Computed values

compound, system, functional, remark, result
amorphous MoO3 with 4.1 OH per nm² (a model of molybdenum's native oxide), "MoCl5 adsorbed on a full inhibitor layer of 3-hexyne (bound by hexyne + H* → C6H11*; 2.7 per nm²), 1.46 nm² cell", transition-state theory on HSE06-D3(BJ)//r2SCAN+rVV10, not checked against measurements; one patch of a glass that a learned potential made; with estimated vibrations, base-10 logarithm of the rate constant for desorption of the intact molecule in s⁻¹ at 250 °C 12.6
the reaction CH3CH2CH2CH2* → CH3CH2CH2CH* + H* on Mo(110), -, RPBE//rev-vdW-DF2, not checked against measurements, "reaction energy relative to isolated adsorbed species, without coadsorbate interactions -0.28 eV"
CH2NH_ads → CHNH_ads + H_ads on silicon-terminated TaSi2(10-12), -, optB88-vdW//rev-vdW-DF2, the same calculation in rev-vdW-DF2 missed its lab check; the surface itself rearranges, barrier height from the adsorbed reactant to the transition state 0.96 eV
the gas-phase dissociative ionization e⁻ + InMeF2 → InF2 + CH3⁺ + 2 e⁻, -, CCSD(T)//ωB97X-D3(BJ), not checked against measurements, reaction threshold energy from thermochemistry at 0 K 12.56 eV